DFT results

With DFT-r2SCAN, we obtain for BaIrAl [P4/nmm, no. 129] (spin polarization neglected) a density ρ of 7.56 g cm⁻³, a cohesive energy of the solid of 4.86 eV atom⁻¹ and a density of states at the Fermi level of 0.451 per eV per atom.